hybrid DFT (HSE06) predicts that CaZnGe (P4/nmm) (remark: doubtful: it includes the strain energy of another functional's geometry) has an enthalpy of formation of -0.5 eV/atom.

SevenNet-0 (machine-learned potential) gives Ti4RhAu3 (I4/mmm, tetragonal) a min. optical phonon freq. at Γ (imag. as negative) of -39.89 cm^-1.